lithium zinc nitride (Li₄ZnN₂) (R3̄m), (112̄0) slab, 9.0 Å thick film | HSE06 | calculated energy band gap: 2.3 eV
rhodium zinc antimonide (Rh₄Zn₃Sb) (I4/mmm), (100) slab, 6.5 Å thick film | r2SCAN | calculated energy band gap: 0.0 eV